DFT results

crystal  symmetry  functional  distance to the next valence band of its spin [eV]
MgCrSi2O6  C2/c  r2SCAN+U  0.00
Li3Cr3TiO8  R-3m  r2SCAN+U  0.18